Computed values

reaction Ir(cod)(Cp)* → Ir(Cp)* + cod* on Ir(211) precovered with 1.6 (Cp) per nm², 1.82 nm² cell, cod: 1,5-cyclooctadiene; optB88-vdW//rev-vdW-DF2 (remark: the same calculation in rev-vdW-DF2 missed its lab check on clean surfaces' barriers; the barrier may be far too high, as the path may not begin at the reactant's lowest pose; the path may rise further; any barrier to entering the layer is left out; only an estimate, as no saddle converged); Ea,app (from the gas-phase reactant): -0.34 eV
amorphous In-Ga-O with In:Ga = 2:1, O atom (bonded to 2 In and 1 Ga; 3.04 Å from the defect) at an O vacancy holding one H (charge -1; as H on metal; the missing O was bonded to 2 In and 2 Ga; nearest metals In at 1.9 Å, Ga at 1.9 Å, Ga at 2.1 Å, In at 2.6 Å and Ga at 3.5 Å); r2SCAN (remark: not checked against measurements; a learned potential made the glass; metals trap two of the electrons, and in HSE06 such forms are almost never as stable as charge +1; without the cell's charged background, about 0.2 eV higher per unit of positive charge; with the core hole its sign may differ); O 1s binding energy shift in the initial-state approximation, relative to the O mean in the pristine film: -0.37 eV; initial-state ΔBE(O 1s) vs. the same atom without the defect: -0.12 eV